Task: estimate the r2SCAN+rVV10 result for an antipolar Pbca ZrO2 (100) slab in vacuum (6 cation layers) (indexed with a = 10.1 Å, b = 5.3 Å, c = 5.1 Å, clean slab biaxially strained by -3%) (remark: this method missed its lab check).
Answer: change from the bulk in the spacing between cation layers 1 and 2 (counted from the surface, mean of both faces) 10.2 %, change from the bulk in the spacing between cation layers 2 and 3 (counted from the surface, mean of both faces) 0.0 % and change from the bulk in the spacing between cation layers 3 and 4 (counted from the surface, mean of both faces) 0.2 %